{"formula": "CuSr2O4", "sg": "I4/mmm", "xc": "DFT-HSE06", "E_form [eV atom⁻¹]": -1.66}
{"formula": "IrSrKH6", "sg": "F-43m", "xc": "mBEEF", "E_form [eV atom⁻¹]": -0.59}
{"formula": "MoNbSi4", "sg": "P4/mmm", "xc": "SevenNet-0 (machine-learned potential)", "E_form [eV atom⁻¹]": -0.50}
{"formula": "Au4AgCa2Sb3", "sg": "P-4m2", "xc": "r²SCAN+SOC", "E_form [eV atom⁻¹]": -0.48}
{"formula": "InAu3", "sg": "Pm-3m", "xc": "optB86b-vdW", "E_form [eV atom⁻¹]": -0.10}
{"formula": "ZnCdMg2O4", "sg": "I-42m", "xc": "RPA@r²SCAN", "remark": "doubtful: it includes the strain energy of another functional's geometry", "E_form [eV atom⁻¹]": -2.17}
{"formula": "MoNiCu", "sg": "P-6m2", "xc": "DFT-PBEsol", "E_form [eV atom⁻¹]": 0.01}
{"formula": "Ba2YAg5S6", "sg": "C2/m", "xc": "DFT-r2SCAN", "E_form [eV atom⁻¹]": -1.26}
{"formula": "Nb4CP2N", "sg": "P-3m1", "xc": "vdW-DF3-opt2", "E_form [eV atom⁻¹]": -0.95}
{"formula": "NiSrSiN", "sg": "P4/nmm", "xc": "SevenNet-0 (machine-learned potential)", "remark": "doubtful: it relaxed to a cell whose proportions differ from the given one's by over 8%", "E_form [eV atom⁻¹]": -0.70}
{"formula": "high-cristobalite aluminium orthophosphate", "xc": "DFT-PBEsol", "E_form [eV atom⁻¹]": -2.60, "measured": "AlPO4 (hexagonal, P3121): formation enthalpy = -1734 kJ/mol (298.15 K)"}
{"formula": "Y2CN2O2", "sg": "P63/mmc", "xc": "DFT-PBEsol", "E_form [eV atom⁻¹]": -2.29}
{"formula": "SnHgAu2S3Te", "sg": "Cm", "xc": "PBEsol+D3(BJ)", "remark": "doubtful: it includes the strain energy of another functional's geometry", "E_form [eV atom⁻¹]": -0.08}
{"formula": "Sn3Se2", "sg": "I4/mmm", "xc": "DFT-HSE06", "remark": "doubtful: it includes the strain energy of another functional's geometry", "E_form [eV atom⁻¹]": -0.11}
{"formula": "Tl2AgAsTe2", "sg": "I-4m2", "xc": "r²SCAN+SOC", "E_form [eV atom⁻¹]": -0.09}
{"formula": "NbZrCN", "sg": "P21/m", "xc": "DFT (LDA)", "remark": "doubtful: it includes the strain energy of another functional's geometry", "E_form [eV atom⁻¹]": -1.33}
{"formula": "Cs2HfCl6", "sg": "Fm-3m", "xc": "r²SCAN+D3(BJ)-ATM", "E_form [eV atom⁻¹]": -2.40}
{"formula": "Ag2MgBa3", "sg": "P4/mmm", "xc": "DFT-r2SCAN", "E_form [eV atom⁻¹]": -0.16}
{"formula": "Ta2SiGe3", "sg": "Cm", "xc": "DFT (LDA)", "remark": "doubtful: it includes the strain energy of another functional's geometry", "E_form [eV atom⁻¹]": -0.31}
{"formula": "MoLuN3", "sg": "Ama2", "xc": "SCAN", "remark": "doubtful: it includes the strain energy of another functional's geometry", "E_form [eV atom⁻¹]": -1.06}
{"formula": "SnRuIrTi", "sg": "I-4m2", "xc": "DFT-HSE06", "E_form [eV atom⁻¹]": -0.76}
{"formula": "CuPdSc2", "sg": "P4/mmm", "xc": "AM05", "E_form [eV atom⁻¹]": -0.55}
{"formula": "GeNb3C3Sn", "sg": "R3m", "xc": "DFT-PBEsol", "E_form [eV atom⁻¹]": 0.41}
{"formula": "Al2CuCo3", "sg": "P4mm", "xc": "MACE-MPA-0 (machine-learned potential)", "E_form [eV atom⁻¹]": -0.24}
{"formula": "AgGa4AlSe8", "sg": "P-42m", "xc": "TM", "E_form [eV atom⁻¹]": -0.55}
{"formula": "Au2K2RbCsSb2", "sg": "Pm", "xc": "DFT-r2SCAN", "E_form [eV atom⁻¹]": -0.61}
{"formula": "Cd3GeN", "sg": "Pm-3m", "xc": "TM", "E_form [eV atom⁻¹]": 0.49}
{"formula": "Sc3SiO", "sg": "P4/mbm", "xc": "DFT-r2SCAN", "E_form [eV atom⁻¹]": -1.68}
{"formula": "V2TaHfC4", "sg": "Cmmm", "xc": "DFT-HSE06", "E_form [eV atom⁻¹]": -0.60}
{"formula": "MoRhPt", "sg": "I4mm", "xc": "DFT-PBEsol", "E_form [eV atom⁻¹]": -0.28}
{"formula": "Ca4SrO5", "sg": "C2/m", "xc": "DFT-PBEsol", "E_form [eV atom⁻¹]": -2.98}
{"formula": "GaNaRb2I4", "sg": "P2/m", "xc": "DFT-PBEsol", "E_form [eV atom⁻¹]": -1.27}